hexafluoroacetylacetone (enol) adsorbed on bare TiN(100), coverage 0.86 per nm², reacted: split into C5H2O2F5 (on Ti) and F (on Ti), 1 C-F bond opened / r²SCAN+rVV10 (remark: this method missed its lab check; other products may be lower) / energy of reactive adsorption from the gas phase, negative for exothermic adsorption -4.20 eV
Si2H6 on Si(100)(2×1) with a single OH and a single H on each dimer, the OH groups aligned on one side of the row, coverage 0.85 per nm², reacted: split into SiH3 (on Si) and SiOH4 (with OH from the surface, unbound), 1 Si-Si bond opened / rev-vdW-DF2//r²SCAN+rVV10 (remark: not checked against measurements; other products may be lower) / energy of reactive adsorption from the gas phase, negative for exothermic adsorption -0.84 eV
Sb(NMe2)3 adsorbed on α-cristobalite SiO2(101) with 4.9 single silanols per nm², coverage 0.61 per nm², reacted: SbC6H19N3 (with H from the surface, on O) / rev-vdW-DF2//r²SCAN+rVV10 (remark: the same calculation in r2SCAN+rVV10 missed its lab check; other products may be lower) / energy of reactive adsorption from the gas phase, negative for exothermic adsorption -1.23 eV
MoO2Cl2 adsorbate on a clean GaN(10-10) substrate, coverage 1.01 per nm², reacted: split into MoO2Cl (on Ga and N) and Cl (on Ga), 1 Mo-Cl bond opened / rev-vdW-DF2//r²SCAN+rVV10 (remark: not checked against measurements; other products may be lower) / energy of reactive adsorption from the gas phase, negative for exothermic adsorption -3.12 eV
WCl5 bound to hydroxylated monoclinic HfO2(-111), areal OH densities: terminal 2.3/nm², bridging 2.3/nm², coverage 0.76 per nm², reacted: split into WCl4 (on Hf and O) and Cl (on Hf), 1 W-Cl bond opened / HSE06-D3//r²SCAN+rVV10 (remark: not checked against measurements; other products may be lower) / energy of reactive adsorption from the gas phase, negative for exothermic adsorption -3.95 eV
InMe3 adsorbed on bare Ge(100), with buckled dimers (p(2×2)), coverage 0.78 per nm², reacted: split into InC2H6 (on Ge) and CH3 (on Ge), 1 In-C bond opened / r²SCAN+rVV10 (remark: this method missed its lab check) / energy of reactive adsorption from the gas phase, negative for exothermic adsorption -2.47 eV
WCl6 adsorbed on the clean Mo(110) surface, coverage 0.89 per nm², reacted: split into WCl2 (on Mo) and 4 × Cl (on Mo), 4 W-Cl bonds opened / vdW-DF2 (remark: the same calculation in r2SCAN+rVV10 missed its lab check; other products may be lower) / energy of reactive adsorption from the gas phase, negative for exothermic adsorption -7.50 eV
Ta(NMe2)5 adsorbed on hydroxylated anatase TiO2(001), with 4.7 terminal OH per nm², coverage 0.78 per nm², reacted: TaC10H31N5 (with H from the surface, on O) / RPBE-D3//r²SCAN+rVV10 (remark: not checked against measurements; the real surface's reconstruction is left out; other products may be lower) / energy of reactive adsorption from the gas phase, negative for exothermic adsorption -1.90 eV